{"formula": "monoclinic HfO2(001), aminated, with areal densities of 3.8 nm⁻² bridging NH2 and 3.8 nm⁻² bridging OH", "case": "recoil ejection of Hf from the surface, outward normal recoil of Hf (5 Hf-O, 1 Hf-N surface bonds, depth 2.15 Å below the top atom), cell area 1.06 nm², 0 K", "xc": "r2SCAN meta-GGA", "remark": "not checked against measurements", "vertical dissociation energy for removing a neutral hafnium atom at fixed geometry [eV]": 23.49}